Simulation summary

orthorhombic Zn2Ir2Mo in Cmmm, no. 65 by r2SCAN meta-GGA → unsigned quadrupole coupling constant (QCC) of Zn 3.76 MHz, highest-frequency Zn NQR line 1.09 MHz
LaMgZn2Al in I-4m2 by r2SCAN meta-GGA → unsigned quadrupole coupling constant (QCC) of Mg 4.10 MHz, highest-frequency Mg NQR line 1.23 MHz, EFG V_zz (Zn) -1.42 ×10²¹ V/m², Zn-site field-gradient asymmetry parameter 0.17, unsigned quadrupole coupling constant (QCC) of Zn 4.20 MHz, highest-frequency Zn NQR line 1.25 MHz
Rb3TiCl4F2 in I4/mmm by r2SCAN+U+rVV10 → unsigned quadrupole coupling constant (QCC) of Cl 9.36 MHz, highest-frequency Cl NQR line 4.70 MHz, EFG V_zz (F) 2.34 ×10²¹ V/m², F-site field-gradient asymmetry parameter 0.00
tetragonal OsK2CsO4 in I-4m2, no. 119 by r2SCAN meta-GGA → unsigned quadrupole coupling constant (QCC) of O 6.19 MHz, highest-frequency O NQR line 1.84 MHz